First-principles data

Compound, Symmetry, Case, Theory, Result
L12 Ni₃Ge, -, -, PBEsol, DOS within ~0.2 eV of EF 0.591 states/eV per atom; average vF 1.442 10⁵ m/s
hexagonal LaH3O3, P63/m, "(0001) surface, 7.6 Å film", PET-OMat-S (machine-learned potential), surface energy σ 0.47 J/m2
1T-PtSe2, P-3m1, -, rev-vdW-DF2, DOS within ~0.4 eV of EF 0.292 states/eV per atom
InY₄Se₂S, "I4/mmm, no. 139", -, PBEsol, incompressibility 77 GPa